Computed values

1. parallel bilayer of WSi2N4 in AbBcBbA AbBcBbA stacking, site letters run upward through the stack, cations lowercase and anions uppercase: r2SCAN+rVV10 (remark: not checked against measurements) energy relative to AbBcBbA BcCaCcB stacking 64.37 meV per unit cell, spacing of the atomic planes bounding the van der Waals gap 3.493 Å